Computed values

We ran r2SCAN on HfSiCSn [P3m1] and found that its E_form is 0.51 eV/atom.